Computed values

At the DFT-r2SCAN level, a Ti$_{\mathrm{Ni}}$ center in trirutile-type NiTa$_2$O$_6$ (1 in 4) shows a cell parameter a of 4.737 Å, a c of 9.098 Å, an average bond length at the dopant site (6 nearest neighbors) of 2.059 Å and a ΔV/V (per-atom volumes) of 0.542 %.

According to DFT-r2SCAN, a Pd$_{\mathrm{Pt}}$ center (next to 6 Te) in Pt$_2$Te$_3$ (R-3m, rhombohedral) (1 in 16) has a cell parameter a of 4.025 Å, a c of 52.88 Å, an average bond length at the dopant site (6 nearest neighbors) of 2.710 Å and a ΔV/V (per-atom volumes) of -0.226 %.

According to DFT-PBEsol, a Gd$_{\mathrm{Ta}}$ center in wolframite-type GaTaO$_4$ (1 in 4) has a cell parameter a of 4.701 Å, a unit-cell edge length b of 5.592 Å, a c of 5.033 Å, an average bond length at the dopant site (6 nearest neighbors) of 2.245 Å and a ΔV/V (per-atom volumes) of 3.842 %.

According to DFT-r2SCAN, Zr$_2$CoGe$_2$ (C2/m, monoclinic) has a cell parameter a of 9.879 Å, a unit-cell edge length b of 3.959 Å, a c of 9.659 Å, a ρ of 7.656 g/cm³, an avg. NN distance r$_{NN}$ of 2.501 Å and an angle between the a and c axes of the conventional cell of 117.4 degrees.

According to DFT-r2SCAN, InGaAl6N8 (P3m1) has a cell parameter a of 3.164 Å and a c of 20.53 Å.

According to DFT-r2SCAN, a W$_{\mathrm{Ti}}$ center (14-fold site) in Ti$_3$NbMn$_4$ (Pmmm, orthorhombic) (1 in 12) has a cell parameter a of 2.990 Å, a unit-cell edge length b of 4.224 Å, a c of 8.425 Å, an average bond length at the dopant site (14 nearest neighbors) of 2.747 Å and a ΔV/V (per-atom volumes) of 0.061 %.

At the DFT-r2SCAN level, La$_4$Bi$_2$AsTe (P2/m, monoclinic) shows a cell parameter a of 7.949 Å, a unit-cell edge length b of 4.592 Å, a c of 7.981 Å, a ρ of 7.106 g/cm³, an avg. NN distance r$_{NN}$ of 3.203 Å and a mean nearest-neighbour (NN) distance of lanthanum for a coordination number of 6 of 3.252 Å.

At the DFT-HSE06 level, Cs$_2$AlF$_5$ (P4/mmm, tetragonal) shows a cell parameter a of 6.635 Å, a c of 3.855 Å, a ρ of 3.794 g/cm³, an avg. NN distance r$_{NN}$ of 2.133 Å and a nearest-neighbor distance averaged over F atoms of 1.819 Å.